Computed values

1. V_O near the a-HfO₂/a-Al₂O₃ interface, in the amorphous HfO₂, 0.9 Å away from interface 1: TASK (remark: one site in one model; shallow levels aren't counted; the defect moves or rebonds away from this site; a lower structure may be missing) stable charge state at the VBM of amorphous HfO₂ 2 e, most stable charge state when E_F lies at the CBM of a-HfO₂ 0.00 e